DFT results

formula	symmetry	system	method	remark	result
Ga(OH)2(H2O)-PH2 (GaP cluster model), second intermediate of Ga-P bond oxidation by H2O2 in aqueous solution	-	2 further explicit waters, etchant at 1 mol/L, multistep oxidation; at this point: with the bond whole and a new group other than water on the metal	B3LYP-D4/C-PCM	-	Ga–P_LG distance (LG: leaving group) 2.609 Å
Zr substituting for Hf at the (100) twin boundary in monoclinic HfO2	-	charge 0, one solute atom per 1.10 nm²	HSE06	not checked against measurements	E_seg at the most stable segregation site, relative to a substitutional site in bulk HfO2 (negative if bound) 0.00 eV
SiO2 on InGaZnO4 (both amorphous)	-	Si atom (bonded to 3 O at 1.61 to 1.65 Å and 1 S at 2.13 Å; bonded to the added S; 0.2 Å into the amorphous SiO2 from the interface) at an O vacancy with added S (charge 0; 0.7 Å into the amorphous InGaZnO4 from the interface) in a stack	r2SCAN ΔSCF on HSE06 geometries	atoms' shifts narrowly missed their lab check; one small model of the interface; the frozen core made Si's shifts 12% too large in test molecules	ΔEB(Si 2p) referenced to the average line position inside the a-SiO2 layer without the defect -0.77 eV
pristine (010) facet of Pnma NiSi (smallest lattice constant b)	-	surface Ni atom (bonded to H and 4 Si, and to Si of the adsorbate; 0.2 Å above the adsorbate-free surface's top heavy atom) beside intact adsorbed SiH3(NEt2), adsorbed at a surface density of 0.89 × 10¹⁴ per cm²	r2SCAN ΔSCF on r2SCAN+rVV10 geometries	its lab check passed, but had no case like this; the thin slab distorts; the surface is metastable, as it has a lower form; its calibration, in a metal, may not carry over	Ni 2p3/2 BE (vs. EF, one-point calibration to experiment) 853.77 eV
unmodified α-Al2O3(0001) surface	-	reaction Al* + GeCl4(g) → [1 Ge in Al's place, with 1 Cl adsorbed]* + AlCl3(g) at a top Al atom (originally bonded to 3 O), simulation cell with a 1.37 nm² cross-section parallel to the surface	HSE06-D3(BJ)//r2SCAN+rVV10	not checked against measurements	reaction energy of the conversion -0.36 eV
amorphous Ga2O3	-	O atom (neighbours Ga at 1.75 Å (which has 4 O), Ga at 1.80 Å (4 O); 2.48 Å from the defect) at an O vacancy holding two H (charge 0; as two H on metals; the missing O was bonded to 3 Ga; nearest metals Ga at 1.9 Å, Ga at 2.2 Å, Ga at 2.6 Å, Ga at 2.7 Å and Ga at 2.9 Å)	HSE06 on r2SCAN geometries	such values missed their lab check; a learned potential made the glass	¹⁷O quadrupolar coupling constant C_Q -6.78 MHz; electric-field-gradient (EFG) asymmetry η 0.71
one Sc-for-Si substitution 4.2 Å deep in TaSi2(10-12) with Si termination	-	-	r2SCAN+rVV10 on rescaled rev-vdW-DF2 geometries	the same calculation in rev-vdW-DF2 missed its lab check on pure metals	substitution energy of Sc for Si relative to bulk Sc and bulk Si 1.40 eV
HZO	#65	palladium on the zirconium site	r2SCAN with HSE06 band edges	a charge may not be stable	zero-phonon transition energy for electron capture by the q = -1 defect 2.68 eV; dFC (electron capture, initial charge state -1) 1.22 eV; mean phonon energy Eph for capture of an electron by the -1 charge state 71 meV; Huang–Rhys factor S (lower bound, electron capture, q = -1) 17.1; classical barrier for nonradiative electron capture in the -1 charge state 0.44 eV; emission linewidth at room temperature for electron capture by the -1 charge state 0.74 eV